When high-Σ asymmetric grain boundary in fcc Ir (Σ75, 52.2°, planes (3 -4 0)/(2 -11 10)) with interstitial O (site ranked 1 of 132 by stability with a machine-learned interatomic potential (1 = most stable), 0.9 solute atoms/nm²) is calculated with r2SCAN meta-GGA (remark: not checked against measurements), the segregation energy relative to the most stable bulk Ir site (negative = bound) is -2.08 eV.